Simulation summary

According to HSE06, trigonal Co₃PdNi₂ intermetallic [P3m1] (remark: doubtful: the cells may be in different spin or electronic states, so their differences needn't come from the stated change) has a DOS within ~0.2 eV of EF of 0.492 states/eV per atom and a spin polarisation of the electronic states near the Fermi level of -55.02 %.
At the DD-PBE0 level, Na substituting for Sn in Ruddlesden-Popper Ba2SnO4 [I4/mmm] (1 in 5) shows a calculated largest energy gap near the Fermi level of 2.966 eV, a calculated occupied-unoccupied gap of 0.000 eV and a total spin moment per cell of 3 μ_B.